According to r2SCAN+rVV10, amorphous Ta–Ti–O (24 at.% Ta, 5.3 at.% Ti and 70.7 at.% O) (remark: a learned potential made the glass) has a volumetric mass density of 6.946 g/cc, an elastic modulus of 88.3 GPa, a cation coordination number (mean) of 5.62, an average bond distance of 1.948 Å and a formation energy per atom (E_form) of -3.06 eV per atom.
According to r2SCAN+rVV10, amorphous Zn–In–Ga–O (16 at.% Zn, 14.7 at.% In, 12.5 at.% Ga and 56.8 at.% O) (remark: a learned potential made the glass) has a volumetric mass density of 5.959 g/cc, an elastic modulus of 103 GPa, a cation coordination number (mean) of 4.78, an average bond distance of 2.027 Å and a formation energy per atom (E_form) of -1.76 eV per atom.
At the r2SCAN+rVV10 level, amorphous Sn75Hf25 oxide (remark: a learned potential made the glass) shows a volumetric mass density of 7.189 g/cc, an elastic modulus of 127 GPa, a cation coordination number (mean) of 6.00, an average bond distance of 2.078 Å and a formation energy per atom (E_form) of -2.22 eV per atom.
According to r²SCAN, FeTiCoNb glass (atomic ratio Fe:Ti:Co:Nb = 62:14:13:11) (remark: a learned potential made the glass) has a volumetric mass density of 7.500 g/cc, a CN_avg of 12.6, an average bond distance of 2.667 Å and a formation energy per atom (E_form) of 0.0475 eV per atom.
At the r2SCAN+rVV10 level, amorphous Si52Na31Al17 oxide (remark: a learned potential made the glass) shows a volumetric mass density of 2.376 g/cc, an elastic modulus of 59.1 GPa, a cation coordination number (mean) of 4.39, an average bond distance of 1.945 Å and a formation energy per atom (E_form) of -2.89 eV per atom.
According to r2SCAN+rVV10, amorphous Ge45Sb21Te34 (remark: a learned potential made the glass) has a volumetric mass density of 5.645 g/cc, an elastic modulus of 34.1 GPa, a CN_avg of 3.22, an average bond distance of 2.694 Å and a formation energy per atom (E_form) of 0.102 eV per atom.
At the a learned potential level, amorphous Al–Mg–La–Si–O (21.2 at.% Al, 14 at.% Mg, 5.1 at.% La, 2.1 at.% Si and 57.6 at.% O) shows a volumetric mass density of 3.461 g/cc, an atomic density of 80.16 atoms/nm³ and a mean coordination number (CN) of cations of 4.753.
At the r2SCAN+rVV10 level, amorphous GeAsSeS (atomic ratio Ge:As:Se:S = 23:29:24:24) (remark: a learned potential made the glass) shows a volumetric mass density of 3.993 g/cc, an elastic modulus of 23.0 GPa, a CN_avg of 2.73, an average bond distance of 2.374 Å and a formation energy per atom (E_form) of -0.116 eV per atom.
According to r2SCAN+rVV10, amorphous Ta–Ge–Nb–Ti–O (18.5 at.% Ta, 7.2 at.% Ge, 2.1 at.% Nb, 2.1 at.% Ti and 70.1 at.% O) (remark: a learned potential made the glass) has a volumetric mass density of 6.362 g/cc, an elastic modulus of 91.1 GPa, a cation coordination number (mean) of 5.26, an average bond distance of 1.912 Å and a formation energy per atom (E_form) of -2.74 eV per atom.
According to r2SCAN+rVV10, amorphous Si–Al–B–O–N (24.7 at.% Si, 11.3 at.% Al, 4.4 at.% B, 32.8 at.% O and 26.8 at.% N) (remark: a learned potential made the glass) has a volumetric mass density of 2.745 g/cc, an elastic modulus of 150 GPa, a cation coordination number (mean) of 3.94, an average bond distance of 1.707 Å and a formation energy per atom (E_form) of -2.05 eV per atom.
According to r2SCAN+rVV10, amorphous Ge29Sb26Se27Te18 (remark: a learned potential made the glass) has a volumetric mass density of 5.352 g/cc, an elastic modulus of 25.3 GPa, a CN_avg of 2.94, an average bond distance of 2.657 Å and a formation energy per atom (E_form) of -0.0312 eV per atom.
At the r²SCAN level, amorphous Fe62Zr19Ni14B5 (remark: a learned potential made the glass) shows a volumetric mass density of 7.481 g/cc, a CN_avg of 12.2, an average bond distance of 2.668 Å and a formation energy per atom (E_form) of 0.00939 eV per atom.
At the r²SCAN level, FeSiB glass (atomic ratio Fe:Si:B = 77:5:18) (remark: a learned potential made the glass) shows a volumetric mass density of 7.192 g/cc, a CN_avg of 12.1, an average bond distance of 2.474 Å and a formation energy per atom (E_form) of 0.00103 eV per atom.
According to a learned potential, amorphous Al50Si38La12 oxynitride with 12% N has a volumetric mass density of 3.250 g/cc, an atomic density of 76.98 atoms/nm³ and a mean coordination number (CN) of cations of 4.52.
At the r²SCAN level, amorphous Co64P14B11W11 (remark: a learned potential made the glass) shows a volumetric mass density of 9.742 g/cc, a CN_avg of 11.7, an average bond distance of 2.462 Å and a formation energy per atom (E_form) of -0.0366 eV per atom.
According to r²SCAN, FeTaB glass (atomic ratio Fe:Ta:B = 71:9:20) (remark: a learned potential made the glass) has a volumetric mass density of 8.691 g/cc, a CN_avg of 12.2, an average bond distance of 2.513 Å and a formation energy per atom (E_form) of 0.0221 eV per atom.
At the r2SCAN+rVV10 level, amorphous Ta–Al–Hf–O (18 at.% Ta, 10.9 at.% Al, 3.2 at.% Hf and 67.8 at.% O) (remark: a learned potential made the glass) shows a volumetric mass density of 6.645 g/cc, an elastic modulus of 109 GPa, a cation coordination number (mean) of 5.25, an average bond distance of 1.925 Å and a formation energy per atom (E_form) of -3.14 eV per atom.
At the r2SCAN+rVV10 level, amorphous Si–Y–O (29.1 at.% Si, 5.1 at.% Y and 65.8 at.% O) (remark: a learned potential made the glass) shows a volumetric mass density of 2.722 g/cc, an elastic modulus of 76.9 GPa, a cation coordination number (mean) of 4.28, an average bond distance of 1.753 Å and a formation energy per atom (E_form) of -3.08 eV per atom.
At the r2SCAN+rVV10 level, amorphous B–Si–P–Li–O (20.1 at.% B, 9.8 at.% Si, 4.2 at.% P, 3.8 at.% Li and 62.1 at.% O) (remark: a learned potential made the glass) shows a volumetric mass density of 2.155 g/cc, an elastic modulus of 47.2 GPa, a cation coordination number (mean) of 3.58, an average bond distance of 1.548 Å and a formation energy per atom (E_form) of -2.62 eV per atom.
According to a learned potential, amorphous La48Si47Ti5 oxide has a volumetric mass density of 4.532 g/cc, an atomic density of 68.22 atoms/nm³ and a mean coordination number (CN) of cations of 5.689.
According to a learned potential, amorphous Si–Y–Ta–O–N (23.4 at.% Si, 9.3 at.% Y, 4.5 at.% Ta, 44.6 at.% O and 18.2 at.% N) has a volumetric mass density of 4.058 g/cc, an atomic density of 74.95 atoms/nm³ and a mean coordination number (CN) of cations of 4.78.
At the r2SCAN+rVV10 level, amorphous Si56Ge36Ca8 oxide (remark: a learned potential made the glass) shows a volumetric mass density of 2.926 g/cc, an elastic modulus of 58.6 GPa, a cation coordination number (mean) of 4.21, an average bond distance of 1.760 Å and a formation energy per atom (E_form) of -2.54 eV per atom.
According to r2SCAN+rVV10, amorphous Si60Ge34Ba6 oxide (remark: a learned potential made the glass) has a volumetric mass density of 2.948 g/cc, an elastic modulus of 54.8 GPa, a cation coordination number (mean) of 4.24, an average bond distance of 1.797 Å and a formation energy per atom (E_form) of -2.56 eV per atom.
According to r2SCAN+rVV10, amorphous Nb–Si–Te–O (11 at.% Nb, 2.2 at.% Si, 18.3 at.% Te and 68.5 at.% O) (remark: a learned potential made the glass) has a volumetric mass density of 4.979 g/cc, an elastic modulus of 54.0 GPa, a cation coordination number (mean) of 4.52, an average bond distance of 1.937 Å and a formation energy per atom (E_form) of -1.89 eV per atom.
According to r2SCAN+rVV10, amorphous Hf–Sc–Al–O–N (24.2 at.% Hf, 10.6 at.% Sc, 3 at.% Al, 48.5 at.% O and 13.7 at.% N) (remark: a learned potential made the glass) has a volumetric mass density of 7.757 g/cc, an elastic modulus of 154 GPa, a cation coordination number (mean) of 5.85, an average bond distance of 2.098 Å and a formation energy per atom (E_form) of -3.24 eV per atom.
According to r2SCAN+rVV10, amorphous As24Ge22Sb22Te32 (remark: a learned potential made the glass) has a volumetric mass density of 5.576 g/cc, an elastic modulus of 29.1 GPa, a CN_avg of 2.95, an average bond distance of 2.675 Å and a formation energy per atom (E_form) of 0.0751 eV per atom.
At the r2SCAN+rVV10 level, amorphous Ta–La–O (24.2 at.% Ta, 6.1 at.% La and 69.7 at.% O) (remark: a learned potential made the glass) shows a volumetric mass density of 7.502 g/cc, an elastic modulus of 90.3 GPa, a cation coordination number (mean) of 6.11, an average bond distance of 2.105 Å and a formation energy per atom (E_form) of -3.19 eV per atom.
According to r2SCAN+rVV10, amorphous Zn35Si29Sn22In14 oxide (remark: a learned potential made the glass) has a volumetric mass density of 5.029 g/cc, an elastic modulus of 90.7 GPa, a cation coordination number (mean) of 4.75, an average bond distance of 1.951 Å and a formation energy per atom (E_form) of -2.10 eV per atom.
At the r²SCAN level, ZrMoTiSi glass (atomic ratio Zr:Mo:Ti:Si = 38:25:20:17) (remark: a learned potential made the glass) shows a volumetric mass density of 6.578 g/cc, a CN_avg of 12.3, an average bond distance of 2.981 Å and a formation energy per atom (E_form) of -0.180 eV per atom.
At the r2SCAN+rVV10 level, amorphous Hf–Si–Zr–Al–O (16.3 at.% Hf, 8.5 at.% Si, 5.8 at.% Zr, 3.4 at.% Al and 66.1 at.% O) (remark: a learned potential made the glass) shows a volumetric mass density of 6.255 g/cc, an elastic modulus of 116 GPa, a cation coordination number (mean) of 5.45, an average bond distance of 1.995 Å and a formation energy per atom (E_form) of -3.44 eV per atom.
According to r2SCAN+rVV10, amorphous Sn–In–O (19.8 at.% Sn, 16.2 at.% In and 64 at.% O) (remark: a learned potential made the glass) has a volumetric mass density of 6.721 g/cc, an elastic modulus of 124 GPa, a cation coordination number (mean) of 5.88, an average bond distance of 2.114 Å and a formation energy per atom (E_form) of -1.77 eV per atom.
At the r2SCAN+rVV10 level, amorphous GeSiSe (atomic ratio Ge:Si:Se = 28:36:36) (remark: a learned potential made the glass) shows a volumetric mass density of 3.933 g/cc, an elastic modulus of 50.0 GPa, a CN_avg of 3.26, an average bond distance of 2.385 Å and a formation energy per atom (E_form) of -0.0835 eV per atom.